Formula	Space group	Case	Theory	Remark	Result
the aqueous oxidation of the Ge-H bond of GeF3-H by HO2⁻	-	3 further explicit waters, etchant at 1 mol/L, multistep oxidation	ωB97M-V/C-PCM//B3LYP-D4	this method missed its lab check	relative Gibbs energy of the pre-reactive complex (25 °C, separated reactants as zero) 41.1 kJ/mol; Gibbs free energy at 25 °C of adduct intermediate Int1 referenced to the infinitely separated reactants -16.8 kJ/mol; TS2 free energy vs. free reactants (4 H transfers, 25 °C) -0.6 kJ/mol; G_rel of intermediate 2 (adduct, 25 °C, reference: reactants at infinite separation) -81.7 kJ/mol; ΔG‡ for Ge-O bond formation via TS3 measured from the separated reactants at 25 °C -72.2 kJ/mol; relative free energy ΔG of the adduct INT3 at 25 °C with the separated reactants as reference -76.4 kJ/mol
wurtzite-structure GaN containing 8.33 at.% calcium and 8.33 at.% hafnium relative to total cations	-	fully relaxed, single Ga40Ca4Hf4N48 SQS, single domain	r²SCAN	not checked against measurements	C11 297 GPa; C12 130 GPa; C13 106 GPa; C33 297 GPa; C44 80 GPa
bare W(110)	-	reaction HfCp(NMe2)3 → C11H22HfN3* + H* (by C-H scission; HfCp(NMe2)3 = (cyclopentadienyl)tris(dimethylamido)hafnium), 1.13 nm² cell	rev-vdW-DF2//r2SCAN+rVV10	not checked against measurements	final-state energy with products adsorbed, relative to reactants at infinite separation -3.69 eV
SnF2⁺ formation from gaseous SnF2Cl⁺ by neutral loss of Cl	-	-	ωB97M-V//ωB97X-D3(BJ)	not checked against measurements	0 K dissociation energy 3.09 eV
gas-phase dissociation MoOCl(OEt)⁻ → MoO(OEt)⁻ + Cl	-	-	ωB97M-V//ωB97X-D3(BJ)	not checked against measurements	0 K dissociation energy 4.91 eV
clean ruthenium (0001) surface	-	bis(ethylcyclopentadienyl)ruthenium adsorbed on a full inhibitor layer of benzaldehyde (bound by benzaldehyde → C7H5O* + ½ H2; 2.5 per nm²), 1.57 nm² of surface per supercell	transition-state theory on r2SCAN+rVV10	not checked against measurements; with estimated vibrations	Arrhenius activation energy Ea,des for desorption of the intact molecule, T = 250 °C 0.92 eV; log10 of the frequency factor for molecular desorption in s⁻¹ at 250 °C 18.2; log10 of the first-order rate constant for molecular desorption in s⁻¹ at 150 °C 7.3; log10 of the first-order rate constant for molecular desorption in s⁻¹ at 250 °C 9.4; log10 of the first-order rate constant for molecular desorption in s⁻¹ at 350 °C 10.8
monoclinic HfO2	P21/c	Er on Hf's site	r2SCAN with HSE06 band edges + a polaron self-interaction correction	a charge may not be stable; this method missed its lab check on levels	zero-phonon line for electron capture in charge state 0 4.91 eV; lattice reorganization energy λ (e⁻ capture, initial q = 0) 1.05 eV; average vibrational quantum for electron capture by a centre of charge 0 48 meV; lower-bound Huang-Rhys factor for capture of an electron by the defect with charge 0 21.8; classical nonradiative multiphonon (NMP) barrier for electron capture in charge state 0 3.53 eV; emission FWHM at 300 K for electron capture in charge state 0 0.62 eV
interstitial Mo in amorphous Ga2O3	-	averaged over cells with only the lowest-energy site of each counted	r2SCAN+rVV10 on r2SCAN geometries	not checked against measurements; a learned potential made the glass	(4+/5+) transition level above the valence band 0.60 eV; (3+/4+) transition level above the valence band 1.33 eV
bcc molybdenum	-	V_Mo-mediated In_Mo diffusion, path: the lowest for long-range travel	RPBE	the same calculation in PBEsol missed its lab check	lowest eigenvalue of the saddle-point elastic dipole tensor relative to the orientation-averaged ground state (positive for lattice expansion) -2.6 eV; ΔP2 (ΔP1 ≤ ΔP2 ≤ ΔP3), principal values of the saddle-point elastic dipole minus the orientation-averaged ground-state dipole, positive = expansive 0.7 eV; max. principal value of the migration dipole tensor, transition state minus orientational average of the ground state (> 0 for expansion) 4.0 eV
wurtzite gallium nitride	P63mc	oxygen-for-nitrogen substitution paired with a vacancy on the nitrogen sublattice, most favourable atomic arrangement for each defect charge	DD-r2SCAN	not checked against measurements	relaxation volume for q = +1, EF at the VBM -1.2 Å3; V_rel (q = +1, EF = CBM) 4.9 Å3; dΔE_f/dε for (001) in-plane biaxial strain (positive in tension), q = +1, εF = 0 at the VBM 15 meV/%; dE_f/dε for uniaxial stress ∥ [100] (ε > 0 in tension, q = +1, EF = E_VBM, min. over orientations) -13 meV/%; max ∂E_form/∂ε for [100] uniaxial stress, tension positive, maximum taken over orientations, charge state q = +1, εF = VBM 42 meV/%
InMe3 adsorbed on bare GaAs(110)	-	coverage 0.74 per nm², reacted: split into InC2H6 (on As) and CH3 (on Ga), 1 In-C bond opened	rev-vdW-DF2//r2SCAN+rVV10	the same calculation in r2SCAN+rVV10 missed its lab check; other products may be lower	reactive adsorption energy from the gas (negative if exothermic) -1.49 eV
anatase TiO2	-	(101) film at +0.5% biaxial strain, space group C2/m	HSE06 on r2SCAN+rVV10 geometries	not checked against measurements	theoretical electronic band gap 3.69 eV